Simulation summary

## monoclinic barium acetylide (BaC<sub>2</sub>) (C2/c, monoclinic), (010) face, 7.1 Å thick
optB88-vdW results
remark: doubtful: the cells may differ in a second way, such as a distortion that only some of them made, so their differences needn't come from the stated change
E<sub>vac</sub> − E<sub>CBM</sub>: 2.26 eV

## WMoSSe3 (P21/m)
rev-vdW-DF2 results
harmonic mean of the directional hole effective masses: 0.941 m₀

## MgCuP (P63mc), (11-20) surface, 3.9 Å film
LDA results
E<sub>vac</sub> − E<sub>CBM</sub>: 4.31 eV

## Pb3SnS4 (P21/m), neutral Sn vacancy, 32-atom cell, from the pure elements
PBEsol results
E<sub>f</sub>: 1.66 eV